DFT results

When a (1 1 0)-oriented B2 MnNi surface in Pm3̄m (12.2 Å slab) is calculated with SevenNet-0 (machine-learned potential), the γ_surf is 1.46 J m-2. When a (0 0 1)-oriented AgSr₂O₄ surface in I4/mmm (18.7 Å slab) is calculated with DFT (LDA) (remark: doubtful: it includes the strain energy of another functional's geometry), the γ_surf is 0.92 J m-2. We ran DFT-PBEsol on a (112̄0)-oriented ordered Ga₀.₅Al₀.₅N surface in R3m (7.8 Å slab) and found that its γ_surf is 2.19 J m-2. When a (1 0 0)-oriented PbScY surface in I4/mmm (9.0 Å slab) is calculated with rev-vdW-DF2 (remark: doubtful: it includes the strain energy of another functional's geometry), the γ_surf is 1.29 J m-2.